Simulation summary

Crystal	Case	Functional	Remark	Result
Al_In defect near the interface between amorphous Al₂O₃ and the amorphous In₃GaZn₂O₈ beneath it	z = 2.3 Å into amorphous In₃GaZn₂O₈, with z = 0 at interface 1	TASK	one site in one model; one charge is only metastable; the glass itself may hold the carrier; involves a charge at which the stack's own anions bond to each other; the same calculation in HSE06 missed its lab check	thermodynamic charge-state transition energy (+2/+1) measured from the valence band top of amorphous In₃GaZn₂O₈ -0.21 eV; thermodynamic charge-state transition energy (+2/0) measured from the valence band top of amorphous In₃GaZn₂O₈ -0.17 eV
conversion of adsorbed CH₃OH to adsorbed CH₃O plus adsorbed hydrogen on Ru(101̄5) covered beforehand by 2.2 TMM per nm²	1.35 nm² cell, tmm: trimethylenemethane	harmonic transition-state theory on optB88-vdW//rev-vdW-DF2	the same calculation in rev-vdW-DF2 missed its lab check on clean surfaces' barriers; the layer has a lower arrangement that the search missed; counts from the reactant's rearranged layer; the top may be too high, as its layer is in a higher form than the reactant's; the search may have missed a lower arrangement of the layer; any barrier to entering the layer is left out	log10 of the reactive sticking coefficient at 300 °C, neglecting site blocking by the layer 0.0